Calculated properties

- Co$_3$CuAl$_3$ (space group R3m), Hg$_{Al}$ (next to 6 Al and 6 Co), 16.7% Hg doping: GGA-PBEsol (remark: doubtful: the result may have an error that comes from the set-up or the analysis) cell spin magnetic moment 7.295 μB
- MgScRh$_4$ (space group F$\bar{4}$3m), neutral H$_{i}$, pure-element reservoirs, 24-atom supercell: GGA-PBEsol formation energy E$_f$ 0.01 eV
- ordered Cs$_{0.5}$Na$_{0.5}$PbBr$_3$ (space group R3), neutral V$_{Na}$, supercell size: 40 atoms: GGA-PBEsol theoretical largest spacing between adjacent energy levels near the Fermi level 2.110 eV, theoretical energy separation between the highest filled and lowest empty states 0.000 eV
- D019 Ti3Sn (space group P63/mmc), (10-11) surface, 10.3 Å film: BLYP (remark: doubtful: it includes the strain energy of another functional's geometry) surface energy σ 1.31 J/m²
- Ti$_3$Te (space group Pm$\bar{3}$m): HSE (remark: doubtful) average band velocity magnitude at E$_F$ 3.019 10⁵ m/s
- Sc$_4$CoZnGa$_2$ (space group R$\bar{3}$m), Ag$_{Zn}$, 1 out of 4: r2SCAN+rVV10 DOS within ~0.4 eV of E$_F$ 0.463 states/eV per atom, spin polarization around the Fermi energy -2.60 %, cell spin magnetic moment 2.964 μB, largest local magnetic moment (spin contribution) 1.698 μB
- WPtAl (space group I$\bar{4}$m2), neutral C$_{i}$, supercell size: 24 atoms: WC DOS within ~0.4 eV of E$_F$ 0.508 states/eV per atom
- RuCu$_3$Al$_8$ (space group Pm$\bar{3}$m): HSE DOS within ~0.4 eV of E$_F$ 0.317 states/eV per atom
- Cd$_2$Hg$_4$Zn$_6$Te$_9$Se$_3$ (space group Fmm2): r²SCAN volume 30.2 Å³ per atom
- In5GaSe3S3 (space group P3m1): rVV10 C$_{33}$ 39.07 GPa, C$_{44}$ 10.20 GPa, ν$_H$ 0.281
- ordered Y$_2$Si$_{0.5}$Ge$_{0.5}$S (space group I$\bar{4}$m2): r²SCAN volume 23.4 Å³ per atom
- Fe$_3$Co$_2$ (space group I4/mmm): r2SCAN+SOC net spin moment 2.41 μB per atom
- SiGe (space group P1), neutral Si vacancy (site 1 of 7), 28-atom cell, Ge-rich: GGA-PBEsol (remark: doubtful: a label or description may not fit the structure that was computed) formation energy E$_f$ 2.63 eV
- TbGa2 (space group P6/mmm), (11-20) surface, 8.4 Å film: GGA-PBEsol surface energy σ 1.39 J/m²
- Pd$_2$Au$_8$Al (space group P$\bar{1}$), neutral V$_{Au}$ (site 1 of 4), supercell size: 33 atoms: HISS DOS within ~0.4 eV of E$_F$ 0.266 states/eV per atom
- Pd$_2$Ga$_2$Al, (10$\bar{1}$0)-oriented film, ≈11-Å-thick layer with the outermost Ga substituted by Zn, indices in the ordered crystal's lattice basis: HSEsol DOS within ~0.2 eV of E$_F$ 0.350 states/eV per atom
- NbPt$_6$Sn (space group P4/mmm): r²SCAN a-axis lattice constant 3.992 Å, lattice parameter c 8.052 Å
- CdZnSnSe$_4$ (space group I$\bar{4}$), neutral O$_{i}$, pure-element reservoirs, 35-atom supercell: PBEsol+D3(BJ) (remark: doubtful: it includes the strain energy of another functional's geometry) formation energy E$_f$ -0.28 eV
- W2Cr2CN3 (space group P-6m2), neutral C interstitial, 32-atom cell: r²SCAN DOS within ~0.4 eV of E$_F$ 0.567 states/eV per atom
- Ta2Nb3Ru5 (space group P2/m), Hf substituting for Ta, 1 in 6: GGA-PBEsol energy of substitution -0.36 eV
- K$_2$MnI$_3$Cl$_3$ (space group Fmm2): PET-OMat-S (machine-learned potential) (remark: doubtful: the cell and its end members may not have kept one structure) ΔH$_{mix}$ relative to K$_2$MnCl$_6$ (Fm$\bar{3}$m) and K$_2$MnI$_6$ (Fm$\bar{3}$m) 10.13 meV/atom
- MnAu$_{12}$Ag$_3$ (space group P4/mmm), neutral V$_{Ag}$ (site 1 of 2), supercell size: 32 atoms: r²SCAN mean radial displacement of the defect's first coordination shell (positive outward) -0.046 Å, maximum host-atom displacement Δr$_{max}$ 0.073 Å
- WAl$_3$ (space group Pmm2), Mo$_{W}$, 1 out of 8: GGA-PBEsol DOS within ~0.4 eV of E$_F$ 0.350 states/eV per atom
- LaRh$_6$Ge$_4$ (space group P$\bar{6}$m2), Si$_{Ge}$ (9-fold site), 8.33% Si doping: GGA-PBEsol DOS within ~0.4 eV of E$_F$ 0.411 states/eV per atom